DFT results

Crystal  Space group  Method  Mean density of states in a window of roughly ±0.2 eV centred on EF [states/eV per atom]
La2Ir2Ni  Immm  DFT (r2SCAN)  0.458